DFT (r2SCAN) gives Ba2Pd6GeBi (space group C2/m, monoclinic) a total DOS at the Fermi energy calculated with SOC of 0.42 per eV per atom. DFT (r2SCAN) gives TaVW4 (space group P4/mmm, tetragonal) a total DOS at the Fermi energy calculated with SOC of 0.46 per eV per atom and a cohesive energy with SOC of 7.18 eV/atom.